| crystal | symmetry | system | functional | remark | result | experimental value |
|---|---|---|---|---|---|---|
| CuSnO2 | P4mm | freestanding sheet, 1 layer | PBEsol+D3 | doubtful: it includes the strain energy of another functional's geometry | energy of formation -0.72 eV per atom | - |
| Ca2SnGe | Amm2 | (010) surface, 9.4 Å film | optB88-vdW | - | density of states within about 0.2 eV of the Fermi level 0.611 states/eV per atom | - |
| Si3H | - | neutral V_Si (site 2 of 3) in a sheet, 32-atom cell | PBEsol | - | height between the outermost atoms 10.03 Å; mean outward shift of the defect site's first shell of neighbours -0.530 Å; largest shift of a host atom 1.124 Å | - |
| wurtzite AlN | P63mc | (11-20) surface, 7.8 Å film | LDA | - | electron affinity 3.07 eV | AlN (wurtzite, P63mc): electron affinity = 1.9 eV (298 K) |
| CuScAsCl | R3m | freestanding sheet, 3 layers | LDA | doubtful | work function 3.87 eV | - |
| Ge7Si5 | P3m1 | neutral Si vacancy (site 4 of 5), 48-atom cell, Si-rich | PET-MAD-S 1.6 (machine-learned potential) | - | defect formation energy 2.71 eV | - |
| (11-20) HfZr surface | P-6m2 | 8.0 Å film | PBE | - | mean distance to the nearest neighbour 3.033 Å; distance between the film's outermost nuclei 6.168 Å; shortest distance between two atoms 3.010 Å | - |
| Cu2InGaO4 | P-3m1 | - | PBE | - | lattice constant a 3.177 Å; lattice constant c 11.65 Å | - |
| CaPbF4 | P21/m | - | PET-MAD-S 1.6 (machine-learned potential) | - | bulk modulus 53 GPa | - |
| rock-salt BaS | Fm-3m | (001) surface, 12.9 Å film | PBE | - | electron affinity 2.06 eV | BaS (cubic, Fm-3m): electron affinity = 0.84 eV (800 K) |
| Cd3Al2SnO8 | Cm | - | MACE-MPA-0 (machine-learned potential) | - | shear modulus (Hill average) 40.66 GPa; Young's modulus (Hill average) 111.3 GPa; highest zone-centre vibration of the computed cell 648.6 cm⁻¹; Poisson's ratio (Hill average) 0.369; longitudinal speed of sound in a polycrystal 5.738 km/s; transverse speed of sound in a polycrystal 2.616 km/s | - |
| TiNbRh5Cu2Al5 | P4mm | - | SevenNet-0 (machine-learned potential) | - | shear modulus (Hill average) 29.31 GPa; Young's modulus (Hill average) 82.77 GPa; elastic constant C11 180.4 GPa; elastic constant C12 147.4 GPa; elastic constant C13 143.4 GPa; elastic constant C33 183.3 GPa | - |